AuTe2F (space group Cm, monoclinic) by r²SCAN+rVV10 -> single-crystal elastic constant C44 28.4 GPa, single-crystal elastic constant C55 12.8 GPa, single-crystal elastic constant C66 14.7 GPa, single-crystal elastic constant C15 -3.1 GPa, single-crystal elastic constant C25 6.2 GPa, single-crystal elastic constant C35 -1.9 GPa
Co3(PO4)4 (space group P2_1/c, monoclinic) by r²SCAN+U -> cell volume per atom 13.1 Å3/atom
Sc2Se2S (space group C2/m, monoclinic) by GW (G0W0 from r²SCAN) -> computed direct band gap 2.85 eV, quasiparticle renormalization factor Z at the VBM 0.76, spectral weight of the quasiparticle peak at the CBM 0.75, computed energy gap including spin-orbit interaction 1.96 eV, computed smallest same-k valence-to-conduction gap with SOC 2.82 eV
La2ReO5 (space group I4/m, tetragonal) by DFT-r2SCAN -> average partial charge on lanthanum by Bader partitioning 2.20 e, average partial charge on rhenium by Bader partitioning 1.93 e, average partial charge on oxygen by Bader partitioning -1.27 e
YbRhIn (space group Pnma, orthorhombic) by DFT-r2SCAN -> absorption cross section per particle volume (C_abs/V) for a small sphere immersed in water, 400 to 700 nm 18 μm²/μm³, absorption cross section per particle volume (C_abs/V) for a small sphere immersed in water, 700 to 1350 nm 5.4 μm²/μm³
La5Al3 (space group I4/mcm, tetragonal) by DFT-r2SCAN -> cell volume per atom 30.4 Å3/atom
Nb2CrRu (space group P4/mmm, tetragonal) by DFT-r2SCAN -> ρλ figure of merit along the worst transport axis 17.7 ×10⁻¹⁶ Ω m²
Ti3TaRh (space group C2/m, monoclinic) by DFT-r2SCAN -> L* 81, redness (a*) 1, CIELAB b* 5, C* 5